Calculated properties

trigonal CoAg2 (P-3m1); revPBE (remark: not the ground state; doubtful: it includes the strain energy of another functional's geometry); E_form 0.40 eV per atom
orthorhombic Ho4Ni13B4 (Cmmm); DFT (PBE); E_form -0.39 eV per atom
tetragonal Hf2W3N5 (I4/mmm); rSCAN; E_form -0.77 eV per atom
rhombohedral SrCaPt3O8 (R3m); DFT-LDA; E_form -1.72 eV per atom
monoclinic Nb4CN3 (Cm); DFT-LDA; E_form -1.27 eV per atom
trigonal HfTa5C6 (P-3m1); DFT (PBE) (remark: doubtful: it includes the strain energy of another functional's geometry); E_form -0.76 eV per atom
monoclinic MnFe4Pt5 (P2/m); DFT (PBE) (remark: not the ground state; doubtful: it includes the strain energy of another functional's geometry); E_form -0.23 eV per atom
Al2AsP (R3m); PBE+D3; E_form -0.56 eV per atom